Formula & Space group & Case & Method & Remark & Result \\
\hline
MgHfTiO5 & Cmc21 & - & DD-RSH-CAM & - & optical transition energy (median) 11.45 eV \\
WCr₃V₈ & C2/m & - & DFT-HSE06 & - & mean atomic volume 13 A^3/atom \\
NbHf₃C₂Si₂(11-20) slab & P3m1 & 8.0 Å slab & DFT-HSE06 & doubtful: it includes the strain energy of another functional's geometry & surface energy σ 2.3 J/m^2 \\
Ti2W5 & R-3m & Ta substituting for W (next to 6 Ti and 8 W), 2.86% Ta & DFT-PBEsol & - & density of states N(E) averaged over approximately E_F ± 0.4 eV 0.850 states/eV per atom \\
AlZn₂PtY₄ & R-3m & Cd incorporated on the Zn sublattice (Cd(Zn)), 1 in every 8 substituted & DFT-PBEsol & - & density of states N(E) averaged over approximately E_F ± 0.4 eV 0.592 states/eV per atom \\
SrB2F8 & C2/m & - & DD-r2SCANH & - & calculated maximum bandgap in the neighbourhood of the Fermi energy 14.88 eV; calculated highest occupied to lowest unoccupied eigenvalue gap 14.88 eV \\
Al₂Cu₂Pd₂ZrHf & P-4m2 & neutral Hf vacancy (V(Hf)), calculated in a cell of 32 atoms & r2SCAN+SOC & - & density of states N(E) averaged over approximately E_F ± 0.4 eV 0.456 states/eV per atom \\
Cu₂ThBa₂S₅(010) slab & C2/m & 8.1 Å slab & N12 & - & CBM depth below vacuum 2.7 eV \\
Sn8As6SeS & Immm & - & SevenNet-0 (machine-learned potential) & - & mean atomic volume 25 A^3/atom \\
CaRuIrSi2 & I-4m2 & neutral Ir vacancy, 25-atom cell & r2SCAN-L & - & density of states N(E) averaged over approximately E_F ± 0.4 eV 0.483 states/eV per atom \\
Ga₂Zn₂LaCa₂ & R-3m & neutral Zn vacancy (V(Zn)), 28-atom simulation cell, with respect to the elemental phases & DFT-PBEsol & - & energy of formation 1.4 eV \\
SnGe₃(100) slab & P2/m & 20.5-Å-thick slab passivated with hydrogen & r2SCAN+rVV10 & doubtful: it includes the strain energy of another functional's geometry & E_surf with the bulk solid and H₂ molecules as reference states 0.382 J/m^2 \\
LaSc3Al8 & Cm & Mg substituting for Sc (next to 12 Al, 3 La and 1 Sc), 1 in 9 & DFT-HSE06 & - & density of states N(E) averaged over approximately E_F ± 0.4 eV 0.442 states/eV per atom \\
Ni₄Pt₅Co(110) slab & P4/mmm & 3.8 Å slab & DFT-r2SCAN & - & magnetic moment 0.9 μB per atom \\
EuMg2H6 & P4/mmm & neutral Eu-on-Mg antisite, 36-atom cell & DFT-PBEsol & - & total spin magnetic moment of the cell 35 μB; maximum site-projected spin moment 6.628 μB \\
Ga₃InSe₃S & Pm & two-dimensional crystal, 2L & GW (G0W0@PBEsol) & - & calculated direct gap E_g,dir 2.667 eV \\
SnGa₂Mn₂ & P-3m1 & - & optPBE-vdW & - & magnetic moment 0.9 μB per atom \\
SnTiNb₂S₄Se₄ & C2/m & - & rVV10 & - & E_form -0.8 eV atom⁻¹ \\
Au₂Ca₄Sr(100) slab & P2₁/m & 7.6 Å slab & DFT-PBEsol & - & density of states N(E) averaged over approximately E_F ± 0.2 eV 0.800 states/eV per atom \\
PuRu & Pm-3m & (110) surface, 14.1 Å film & DFT-PBEsol & doubtful & magnetic moment 2.2 μB per atom \\
InSbTe₂ & - & S incorporated on the Te sublattice (S(Te)) (5-fold site) in a sheet, 1 in every 16 substituted & DFT-PBEsol & - & density of states N(E) averaged over approximately E_F ± 0.4 eV 0.297 states/eV per atom \\
Ga₂STe₂(100) slab & Imm2 & 12.3 Å slab & DFT (LDA) & - & IP 5.5 eV \\
Mg3Hf2TiN6 & C2/m & (100) surface, 6.6 Å film & HSEsol & - & CBM depth below vacuum 2.6 eV \\
CdMgSi₂P₄ & I-4 & Ga incorporated on the Cd sublattice (Ga(Cd)), 1 in every 4 substituted & SevenNet-l3i5 (machine-learned potential) & - & substitution energy E_sub 0.0 eV \\
YZrGe & P4/nmm & - & DFT-PBEsol & - & density of states N(E) averaged over approximately E_F ± 0.2 eV 0.871 states/eV per atom; polycrystalline shear modulus in the Voigt-Reuss-Hill approximation 44.68 GPa; Young's modulus E in the Hill approximation 114.8 GPa; elastic tensor component C11 129.2 GPa; elastic tensor component C12 79.93 GPa; elastic tensor component C13 49.43 GPa \\
InZn₃Ca₂(010) slab & Cm & 9.1 Å slab & HSEsol & - & calculated E_gap 0.0 eV \\
Ca4PoTe3 & Pm-3m & - & DFT-HSE06 & - & polycrystalline shear modulus in the Voigt-Reuss-Hill approximation 24.63 GPa; Young's modulus E in the Hill approximation 61.15 GPa; excess enthalpy over a mechanical mixture of Fm-3m CaPo and Fm-3m CaTe 4.093 meV per atom; Poisson's ratio ν_H in the Hill approximation 0.241; longitudinal sound speed in the polycrystalline material 3.914 km/s; transverse acoustic velocity v_T in polycrystalline form 2.285 km/s \\
anatase-type ZrO₂(110) slab & I4₁/amd & 4.2 Å slab & DFT-PBEsol & - & IP 5.3 eV \\
In₄Ag₂Sc & P4/mmm & Ga incorporated on the In sublattice (Ga(In)), 1 in every 16 substituted & DFT-r2SCAN & - & substitution energy E_sub 0.1 eV \\
Y₂Cs₂S₃Te & P3m1 & neutral S vacancy (V(S)) (site 1 of 3), 32-atom simulation cell, with respect to the elemental phases & MACE-MPA-0 (machine-learned potential) & - & energy of formation 4.3 eV \\
La3YCu4S4Te4 & P1 & - & DFT-HSE06 & - & bulk modulus 65 GPa \\
Pd₂Ca₄N & I4/mmm & neutral N vacancy (V(N)), calculated in a cell of 35 atoms & DFT-HSE06 & - & density of states N(E) averaged over approximately E_F ± 0.4 eV 0.392 states/eV per atom \\